Calculated properties

With LDA (VWN), we obtain for Cd3SeTe2 in P-3m1 a density of states within about 0.2 eV of the Fermi energy of 0.432 states/eV per atom. Calculations on Ni$_{2}$Cu$_{2}$In$_{5}$Bi in P3m1 with HSE06 hybrid DFT yield a density of states within about 0.2 eV of the Fermi energy of 0.273 states/eV per atom. With r2SCAN meta-GGA, we obtain for niobium monoxide in Pm$\bar{3}$m (+6.75% shear strain between [001] and [110]) a density of states within about 0.2 eV of the Fermi energy of 0.370 states/eV per atom, an E$_{strained}$ − E$_{unstrained}$ of 21.17 meV per atom and a shearing stress of 7.974 GPa. With revTPSS, we obtain for In2AlN2As in Cm a density of states within about 0.2 eV of the Fermi energy of 0.145 states/eV per atom. With DFT-LDA, we obtain for Pd3Sn in Fm-3m a density of states within about 0.2 eV of the Fermi energy of 0.410 states/eV per atom and a Fermi velocity averaged over the Fermi surface of 8.456 10⁵ m/s. Calculations on Co$_{2}$PtNi in Pmma with rMS-RPBEl yield a density of states within about 0.2 eV of the Fermi energy of 0.816 states/eV per atom, a near-E$_{F}$ spin polarization of -53.52 % and a maximum local spin moment of 1.913 Bohr magnetons. Calculations on V$_{2}$Se in P4/nmm (+2.4% uniaxial strain along [001], other dimensions held) with TPSS yield a density of states within about 0.2 eV of the Fermi energy of 0.846 states/eV per atom. With HSE06 hybrid DFT, we obtain for Hf3IrAu2Al3 in P-62m (at 12 GPa) a density of states within about 0.2 eV of the Fermi energy of 0.297 states/eV per atom. With AM05, we obtain for HfRhCoGa in F$\bar{4}$3m a density of states within about 0.2 eV of the Fermi energy of 0.608 states/eV per atom, a Fermi velocity averaged over the Fermi surface of 3.365 10⁵ m/s, a near-E$_{F}$ spin polarization of 19.29 % and a maximum local spin moment of 0.637 Bohr magnetons. Calculations on Hf$_{2}$MnIr$_{2}$NiAl$_{2}$ in P$\bar{4}$m2 with HSE06 hybrid DFT yield a density of states within about 0.2 eV of the Fermi energy of 0.257 states/eV per atom. Calculations on MnCr2PbSe6 in R3 with DFT (PBEsol) yield a density of states within about 0.2 eV of the Fermi energy of 0.318 states/eV per atom, a near-E$_{F}$ spin polarization of 78.19 % and a maximum local spin moment of 3.286 Bohr magnetons. With r2SCAN meta-GGA, we obtain for SrAuAs in P$\bar{6}$m2 (+2.4% biaxial strain in the (0001) plane, other dimensions held) a density of states within about 0.2 eV of the Fermi energy of 0.151 states/eV per atom, a Fermi velocity averaged over the Fermi surface of 3.777 10⁵ m/s, an E$_{strained}$ − E$_{unstrained}$ of 16.24 meV per atom and a mean biaxial stress (tension positive) of 4.160 GPa.